Simulation summary

trigonal CaPd₂Sn₂Y [No. 164] / DFT-PBEsol / density of states within about 0.2 eV of the Fermi energy 0.447 states/eV per atom / Hill-averaged shear modulus G_H 36.42 GPa / aggregate Young's modulus Y (VRH) 91.50 GPa / C11 164.9 GPa / C12 79.60 GPa / C13 30.74 GPa
hexagonal F₆K₂W [No. 189] / mBEEF / density of states within about 0.2 eV of the Fermi energy 1.031 states/eV per atom